Compound	Symmetry	Method	Remark	Result
W2CoIr3	R-3m	PBEsol	not the ground state	density of states within about 0.2 eV of the Fermi level 1.271 states/eV per atom; spin polarisation near the Fermi level -15.20 %; shear modulus (Hill average) 157.6 GPa; Young's modulus (Hill average) 408.8 GPa; elastic constant C11 572.0 GPa; elastic constant C12 225.6 GPa
Pt2CuGa2	P-3m1	TM	doubtful: the cell isn't fully relaxed	density of states within about 0.2 eV of the Fermi level 0.390 states/eV per atom
Nb2Mo	Cmcm	rev-vdW-DF2	-	density of states within about 0.2 eV of the Fermi level 0.823 states/eV per atom
SrMgGa3	I-4m2	revTPSS	-	density of states within about 0.2 eV of the Fermi level 0.265 states/eV per atom
WIr4Al3	P4/mmm	LDA	-	density of states within about 0.2 eV of the Fermi level 0.286 states/eV per atom
TaFeIrAl	F-43m	revTPSS	-	density of states within about 0.2 eV of the Fermi level 0.395 states/eV per atom; mean Fermi velocity 3.332 10⁵ m/s; spin polarisation near the Fermi level 92.59 %; largest spin moment on one atom 1.127 μB
FeRuRhGe	F-43m	WC	-	density of states within about 0.2 eV of the Fermi level 0.791 states/eV per atom; mean Fermi velocity 2.023 10⁵ m/s; spin polarisation near the Fermi level -73.17 %; largest spin moment on one atom 3.039 μB
Sc4SbS4	I4/m	PBEsol	doubtful: the average over energy may be far from the value at the Fermi level itself, and can even change the other way	density of states within about 0.2 eV of the Fermi level 0.289 states/eV per atom